YMg₂Ag₄Zn in R3̄m was studied in DFT (r2SCAN), where its Y 4d partial density of states at the Fermi level per eV per Y atom equals 1.33, its Ag 4d partial density of states at the Fermi level per eV per Ag atom equals 0.043 and its Zn 3d partial density of states at the Fermi level per eV per Zn atom equals 0.005.
Ba₂RhGa₃ in P6₃/mmc was studied in DFT (r2SCAN), where its bulk elastic modulus equals 43 GPa.